DFT results

| Crystal | Symmetry | Functional | Remark | Result | measured |
|---|---|---|---|---|---|
| SrAu2AlSn | Imm2 | HSE06 | without LO-TO splitting | highest optical phonon frequency at Γ 321 cm^-1 | - |
| Ni3Si | I4/mmm | HSE06 | doubtful: it includes the strain energy of another functional's geometry | enthalpy of formation -0.37 eV atom⁻¹ | Ni3Si (Pm-3m): formation enthalpy = -149 kJ/mol (298 K) |